DFT results

When a Ru atom (bonded to H and 6 C, and to 3 Rh of the surface) of intact adsorbed Ru(EtCp)2 on clean Rh(111) surface (at a coverage of 1.01/nm²) is calculated with r2SCAN+rVV10 (remark: partly dissociated, with a bond stretched by over 18%), the internuclear distance of the ruthenium-hydrogen bond is 1.90 angstrom, the d_min(Ru–C) is 2.17 angstrom, the longest Ru–C bond length is 2.51 angstrom, the length of the shortest bond from ruthenium to surface rhodium is 2.60 angstrom, the longest adsorbate–surface Ru–Rh bond is 2.68 angstrom and the vertical distance above the highest heavy atom of the adsorbate-free surface is 2.2 angstrom.